First-principles data

compound	symmetry	case	method	remark	result
monoclinic Ca$_{2}$MgTl$_{4}$Al$_{2}$	C2/m	-	MACE-MPA-0 (machine-learned potential)	-	bulk modulus 33 GPa
monoclinic Y$_{2}$ScAlN$_{4}$	C2/m	hafnium-on-yttrium substitution (Hf$_{Y}$), sublattice concentration 1/8	MACE-MPA-0 (machine-learned potential)	-	substitution energy -1.1 eV
cubic In$_{2}$Ge$_{2}$O$_{7}$	-	manganese-on-germanium substitution (Mn$_{Ge}$), sublattice concentration 1/8	HSE06	-	substitution energy 0.1 eV
MnRu5Al4	P4/mmm	-	PBEsol	-	transverse speed of sound in a polycrystal 3.763 km/s; elastic Debye temperature 529.6 K
monoclinic Ta$_{2}$Mo$_{2}$S$_{3}$Se$_{5}$	Cm	-	mTASK	-	theoretical band gap 0.0 eV
monoclinic CsAlSe$_{2}$	C2/c	(001) surface plane, 11.1 Å thick film	r²SCAN	-	theoretical band gap 3.0 eV
trigonal EuCd$_{2}$Sb$_{2}$	P-3m1	-	MS-B86bl	doubtful: it includes the strain energy of another functional's geometry	energy of formation -0.5 eV per atom
tetragonal Pd$_{4}$Te	P-42$_{1}$c	(001) surface plane, 14.4 Å thick film	r²SCAN	-	mean distance to the nearest neighbour 2.603 Å; distance between the film's outermost nuclei 12.63 Å; shortest distance between two atoms 2.581 Å
triclinic Sn$_{4}$Ge$_{4}$SeS$_{7}$	P1	-	HSE06	-	theoretical band gap 1.5 eV
CuMnBr6	C2/m	neutral Br interstitial, 24-atom cell	r2SCAN+rVV10	-	density of states within about 0.4 eV of the Fermi level 0.517 states/eV per atom; spin polarisation near the Fermi level 9.52 %; net spin moment of the cell 11.75 μB; largest spin moment on one atom 3.437 μB
cubic Ba$_{2}$OsH$_{6}$	Fm-3m	neutral vacancy on the barium sublattice (V$_{Ba}$), cell size N$_{atoms}$ = 36	PBEsol	-	net spin moment of the cell 2.001 μB; largest spin moment on one atom 0.440 μB
MnGeO3	Cmcm	neutral Mn vacancy, 30-atom cell, from the pure elements	PBEsol	not the ground state; doubtful: two programs disagree under PBEsol	defect formation energy 1.3 eV
monoclinic ordered Ga$_{0.4}$Al$_{0.6}$P	C2	(100) surface plane, 17.3 Å thick film	LDA	-	electron affinity 4.8 eV
tetragonal Sr$_{2}$IrRh$_{4}$Sb$_{3}$	P-4m2	neutral vacancy on the antimony sublattice (V$_{Sb}$) (5-fold site), 30-atom supercell, elemental reference states	optB88-vdW	doubtful: it includes the strain energy of another functional's geometry	defect formation energy 3.2 eV
CaCu2O3	Pmmn	La substituting for Ca, 1 in 8	r2SCAN+rVV10+SOC	doubtful: it includes the strain energy of another functional's geometry	substitution energy -1.4 eV
tetragonal Cu$_{2}$ZnSnS$_{4}$	I-4	beryllium-on-tin substitution (Be$_{Sn}$), sublattice concentration 1/4	r2SCAN+D3(BJ)-ATM	doubtful: the moment doesn't fit the electron count, so bands are partly filled on this k-mesh	theoretical widest gap near the Fermi level 0.646 eV; theoretical gap between filled and empty levels 0.000 eV